Computed values

[r2SCAN+rVV10//rev-vdW-DF2] the reaction N2O* → NO* + N* on Ru(0001) precovered with 9.8 O per nm², 1.02 nm² cell (remark: the same calculation in rev-vdW-DF2 missed its lab check on clean surfaces' barriers; the barrier may be too high, as the path starts above the reactants' lowest state): intrinsic activation energy of the surface step, from the adsorbed reactant = 0.96 eV, activation energy of the reverse reaction from the separately adsorbed products = 1.93 eV, transition-state energy referenced to the vapor-phase reactant = 0.07 eV, coverage-induced shift of the transition-state energy from its clean-surface value, both relative to the gas phase = 1.43 eV